Calculated properties

## alpha-quartz SiO2 (P3221), P–vacancy complex (P_Si–V_Si), charge 0, spin 1/2, about C1 symmetry, nucleus: O with 1 O at 1.33 Å, part of the defect and with the most spin
r2SCAN on HSE06 geometries results
quadrupole coupling eQVzz/h of ¹⁷O: 20.0 MHz
net spin on the atom (in its Voronoi cell): 0.711 electrons

## monoclinic HfO2, B at an interstitial site (B_i), charge -2, spin 1/2, about C1 symmetry, nucleus: O with 3 Hf at 2.02 to 2.13 Å, 2.68 Å from the atom with the most spin
r2SCAN on HSE06 geometries results
remark: this charge is never the stable one
quadrupole coupling eQVzz/h of ¹⁷O: 0.83 MHz
net spin on the atom (in its Voronoi cell): 0.033 electrons